RPBE run on P replacing Si at the Σ = 9 (221)[1-10] symmetrical tilt grain boundary in C1 (fluorite) CoSi2, 0.79 solutes per nm² of boundary (remark: not checked against measurements) finished: segregation energy from the same sort of site in bulk CoSi2 (negative if bound) (most stable site) = -0.34 eV
r²SCAN run on wurtzite AlN [P63mc], Hf on Al's site next to Zr on Al's site, in its lowest form at each charge (remark: not checked against measurements) finished: lowest principal value of the elastic dipole (positive if it expands the crystal) (charge 0) = 12.4 eV, middle principal value of the elastic dipole (positive if it expands the crystal) (charge 0) = 29.3 eV, highest principal value of the elastic dipole (positive if it expands the crystal) (charge 0) = 30.4 eV